Computed values

Calculations on Al3Ag2Ti (Pm, no. 6) (in the TiCu2Al3 lattice) with r²SCAN yield a mean distance to the nearest neighbour of 2.577 Å and a mean distance from the Ag site to its first shell of neighbours of 2.688 Å.

With PBEsol, we obtain for In2GeI4 (C2/m) an energy of formation of -0.54 eV/atom.

Calculations on Ir2CaGe2 (I4/mmm, no. 139) with LDA yield a lowest optical phonon at the zone centre (negative if imaginary) of 119.3 cm⁻¹.

Calculations on SnCu2Ca (R-3m, no. 166) with PBEsol yield a phonon-limited resistivity at 300 K of 18.6 μΩ cm.

Calculations on Sc2PBi (P6_3/mmc, no. 194) (+1.5% (11-20) biaxial strain, out-of-plane dimension fixed) with PET-OMAD-S (machine-learned potential) (remark: without LO-TO splitting) yield a top optical phonon of 322 cm-1.

With SevenNet-0 (machine-learned potential), we obtain for Zn2Ir3La (P6/mmm, no. 191) a lowest optical phonon at the zone centre (negative if imaginary) of -81.51 cm⁻¹.

With r2SCAN+rVV10, we obtain for 2-manganese tetraphosphide an energy of formation of -0.39 eV/atom.

Calculations on ordered Sc0.5In0.25Ga0.25N (Cm, no. 8) with GW (G₀W₀@HSE06) yield a theoretical smallest direct gap of 2.785 eV.

With r2SCANh, we obtain for Cd3PbS4 (Cm, no. 8) (under biaxial strain of +3% in the (100) plane) a theoretical band gap of 1.64 eV.

With r²SCAN, we obtain for barium carbonate (R3m, no. 160) (+1% (0001) biaxial strain, out-of-plane dimension fixed) a theoretical smallest direct gap of 5.370 eV.

Calculations on ordered Ba0.5Sr0.5MoO4 (Pm, no. 6) (under biaxial strain of -1.6% in the (100) plane) with PET-OMAD-S (machine-learned potential) yield a volume of 16.0 Å³/atom.

Calculations on ordered Cd0.75Zn0.25O (Pm, no. 6) (under +1.8% shear between [001] and [010]) with PET-OMAD-S (machine-learned potential) yield a lowest optical phonon at the zone centre (negative if imaginary) of 43.97 cm⁻¹.

With r2SCAN+D3(BJ), we obtain for ordered BeTe0.25Se0.75 (Amm2, no. 38) a highest zone-centre vibration of the computed cell of 573.1 cm⁻¹ and an energy of mixing from BeSe and BeTe in the P42/mnm structure of 30.64 meV/atom.

Calculations on TaPd (P4/mmm) with r2SCAN+rVV10 yield a density of states within about 0.2 eV of the Fermi level of 0.713 states/eV per atom and a mean Fermi velocity of 5.396 10⁵ m/s.

With HSE12s, we obtain for TiCaLa2O6 (R-3, no. 148) a theoretical smallest direct gap of 5.423 eV.

Calculations on RuMoNb (P4/nmm, no. 129) with SevenNet-l3i5 (machine-learned potential) yield a bulk modulus of 220 GPa.